First-principles data

Compound  Symmetry  Case  Method  Remark  Result
bare monoclinic ZrO2(-111)  -  B atom (in B2H6; bonded to 4 H, and to Zr of the surface) of reacted B2H6 (rearranged), coverage 0.75 per nm²  r²SCAN ΔSCF on r²SCAN+rVV10 geometries  not checked against measurements; other products may be lower  B 1s BE shift (reference: B attached to B and 4 H in B₂H₆ vapor) -3.41 eV; initial-state contribution to the B 1s core-level shift relative to B bonded to 4 H and B in gas-phase B₂H₆ -1.21 eV; B 1s BE shift due to final-state effects (ref. B bound to 4 H and B in B₂H₆ vapour) -2.20 eV
h-BN  P63/mmc  Mg on B's site, at the measured lattice, charge -1, atom: B with 3 N at 1.38 to 1.48 Å, 2.5 Å from the defect  HSE06 ΔSCF on r²SCAN geometries  such values missed their lab check, which had only other elements  B 1s core-level shift relative to the perfect crystal -1.72 eV
bare NiSi (010) substrate (Pnma axes, b < a, c)  -  B atom (in B2H5; bonded to 4 H and B) of reacted B2H6 (split into B2H5 (on Ni and Si) and H (on Si)), 0.89 nm⁻² coverage  r²SCAN ΔSCF on r²SCAN+rVV10 geometries  not checked against measurements; the thin slab distorts; the surface is metastable, as it has a lower form; other products may be lower  B 1s core-level shift relative to B bonded to 4 H and one B in gas-phase B₂H₆ after adding the work function of the adsorbate-free surface -2.84 eV; ΔBE_initial(B 1s) vs B bonded to 4 H and B in gas-phase B₂H₆ (adsorbate-free surface WF added) 0.22 eV; screening contribution to the B 1s binding energy shift with respect to B bound to 4 H and B in gaseous B₂H₆ (adsorbate-free surface work function added) -3.06 eV
4H-carborundum  -  V_Si-B_C complex, 4H polytype, charge -3, on the Si site with 4 C at 1.88 to 1.89 Å and the C site with 4 Si at 1.88 to 1.90 Å, atom: B with 3 Si at 1.93 to 1.95 Å, part of the defect  HSE06 ΔSCF on r²SCAN geometries  such values missed their lab check, which had only other elements  B 1s BE shift referenced to the boron-on-silicon defect with charge -1 -2.70 eV
clean Si-Co-Si trilayer-terminated CoSi₂(111)  -  B atom (in BF2; bonded to 2 F, and to Co of the surface) of reacted BF3 (split into BF2 (on Co) and F (on Si)), 0.91 nm⁻² coverage  RPBE ΔSCF on r²SCAN+rVV10 geometries  not checked against measurements; other products may be lower  XPS chemical shift of B 1s vs. B bonded to 3 F in BF₃(g) (adsorbate-free surface work function added) -6.13 eV
amorphous Al₂O₃ with 7.2 F atoms/nm²  -  B atom (bonded to 3 F, and to O of the surface) of intact adsorbed BF3, 0.90 nm⁻² coverage  PBEsol ΔSCF on r²SCAN+rVV10 geometries  not checked against measurements; one small patch, and a learned potential made the glass; the surface is metastable, as it has a lower form; a bond of the surface opens  B 1s binding energy shift relative to B bonded to 3 F in gas-phase BF₃ -1.73 eV
zinc-blende SiGe  F-43m  B on Ge's site next to interstitial H, an ordered alloy, charge 0, atom: B with 1 H at 1.35 Å and 3 Si at 2.07 Å, part of the defect  r²SCAN ΔSCF  such values missed their lab check, which had only other elements; one k-point can split like atoms by about 0.3 eV; less sure, as charge may have moved towards the hole  B 1s BE shift referenced to the boron-on-germanium defect with charge -1 0.86 eV; final-state component of the B 1s CLS (vs. B_Ge with q = -1) 0.01 eV
Si2N2O  Cmc21  B on Si's site next to a vacancy of N, charge 0, atom: B with 1 O at 1.38 Å and 2 N at 1.46 to 1.49 Å, part of the defect  HSE06 ΔSCF on r²SCAN geometries  such values missed their lab check, which had only other elements  B 1s BE shift referenced to the boron-on-silicon defect with charge -1 1.14 eV